Simulation summary

Formula & Symmetry & Case & Theory & Result \\
\hline
AgCrSnS4 & P2/m & - & PET-OMat-S (machine-learned potential) & formation energy -0.44 eV per atom \\
Y$_{2}$ScAlO$_{6}$ & P-6m2 & at p = 3 GPa & GGA-PBEsol & volume 12.3 Å³ per atom \\
TiNbCN & R3m & cell parameters taken from ZrNbCN & GGA-PBEsol & density of states within about 0.2 eV of the Fermi level 0.395 states/eV per atom; mean Fermi velocity 5.589 10⁵ m/s \\
Cd3ZnSe4 & P21 & - & Stillinger-Weber (force field) & volume 26.4 Å³ per atom \\